We ran PBEsol+DMFT on Bi2CrInO6 in R3 and found that its largest lasting moment of a d shell in the paramagnet is 2.925 μB and its largest instantaneous moment of a d shell is 3.058 μB.

We ran PBEsol+DMFT on Hf2TaVC4 in Cmmm and found that its largest lasting moment of a d shell in the paramagnet is 0.324 μB, its largest instantaneous moment of a d shell is 1.790 μB and its mass enhancement of the quasiparticles is 1.203.

When FeCo3Ga4 in P4/mmm is calculated with PBEsol+DMFT, the largest lasting moment of a d shell in the paramagnet is 1.576 μB, the largest instantaneous moment of a d shell is 2.186 μB and the mass enhancement of the quasiparticles is 3.024.

We ran PBEsol+DMFT on MoB3 in R-3m and found that its largest lasting moment of a d shell in the paramagnet is 0.024 μB, its largest instantaneous moment of a d shell is 1.713 μB and its mass enhancement of the quasiparticles is 1.044.

We ran PBEsol+DMFT on ordered Mo0.5W0.5Ge2 in Cmmm (at 9 GPa) and found that its largest lasting moment of a d shell in the paramagnet is 0.094 μB, its largest instantaneous moment of a d shell is 1.696 μB and its mass enhancement of the quasiparticles is 1.036.

When YNbN2 in P6_3/mmc is calculated with PBEsol+DMFT, the largest lasting moment of a d shell in the paramagnet is 0.036 μB and the largest instantaneous moment of a d shell is 1.581 μB.

We ran PBEsol+DMFT on ZrNi2Si2 in I4/mmm and found that its largest lasting moment of a d shell in the paramagnet is 0.059 μB, its largest instantaneous moment of a d shell is 0.966 μB and its mass enhancement of the quasiparticles is 1.141.

When Zr2Ti2PbAs in I4mm is calculated with PBEsol+DMFT, the largest lasting moment of a d shell in the paramagnet is 0.324 μB, the largest instantaneous moment of a d shell is 1.677 μB and the mass enhancement of the quasiparticles is 1.266.

When full-Heusler MnCo2Al is calculated with PBEsol+DMFT, the largest lasting moment of a d shell in the paramagnet is 3.237 μB and the largest instantaneous moment of a d shell is 3.461 μB.

We ran PBEsol+DMFT on Mg2Hf2Ti in I4/mmm and found that its largest lasting moment of a d shell in the paramagnet is 0.080 μB, its largest instantaneous moment of a d shell is 1.623 μB and its mass enhancement of the quasiparticles is 1.041.

When TiTaB2 in Amm2 is calculated with PBEsol+DMFT, the largest lasting moment of a d shell in the paramagnet is 0.068 μB, the largest instantaneous moment of a d shell is 1.560 μB and the mass enhancement of the quasiparticles is 1.059.

When CsNaMoCl6 in P312 (+2.4% biaxial strain in the (0001) plane, other dimensions held) is calculated with PBEsol+DMFT, the largest lasting moment of a d shell in the paramagnet is 1.863 μB and the largest instantaneous moment of a d shell is 2.254 μB.

We ran PBEsol+DMFT on CaRuNiO6 in P312 and found that its largest lasting moment of a d shell in the paramagnet is 1.384 μB and its largest instantaneous moment of a d shell is 2.076 μB.

When ZnRh2 in Fd-3m is calculated with PBEsol+DMFT, the largest lasting moment of a d shell in the paramagnet is 0.142 μB, the largest instantaneous moment of a d shell is 1.212 μB and the mass enhancement of the quasiparticles is 1.230.

We ran PBEsol+DMFT on TiMoCu6 in P4/mmm and found that its largest lasting moment of a d shell in the paramagnet is 0.300 μB, its largest instantaneous moment of a d shell is 1.781 μB and its mass enhancement of the quasiparticles is 1.224.

We ran PBEsol+DMFT on CoRu2Cu in P4/mmm and found that its largest lasting moment of a d shell in the paramagnet is 0.520 μB, its largest instantaneous moment of a d shell is 1.598 μB and its mass enhancement of the quasiparticles is 1.547.